First-principles data

## cobalt triphosphide skutterudite
LDA results
elastic stiffness c33: 361 GPa
elastic stiffness c44: 121 GPa
elastic stiffness c66: 121 GPa

## C15 V2Hf (space group Fd-3m, cubic)
PBE+D3 results
elastic stiffness c33: 163 GPa
elastic stiffness c44: 3.6 GPa
elastic stiffness c66: 3.6 GPa
experimental value: C44 = 17 GPa (Laves C15, 200 K)